{"formula": "O vacancy close to the o-Hf0.5Zr0.5O2(100)/a-Al2O3 heterointerface", "case": "2.1 Å into the orthorhombic Hf0.5Zr0.5O2 from interface 2, at a site bonded to 1 Hf + 2 Zr", "xc": "HSE06 hybrid DFT", "remark": "one site in one model; this method missed its lab check", "Fermi-contact term A_iso for Zr-91, atom of highest spin density, q = -1 [MHz]": 31.8}
{"formula": "an O vacancy with 2 N in place of 2 O beside it near the interface of orthorhombic Hf0.5Zr0.5O2(100) on amorphous SiO2", "case": "0.3 Å into the orthorhombic Hf0.5Zr0.5O2 from interface 1", "xc": "HSE06 hybrid DFT", "remark": "one site in one model; this method missed its lab check", "Fermi-contact term A_iso for Zr-91, atom of highest spin density, q = -1 [MHz]": -153.8}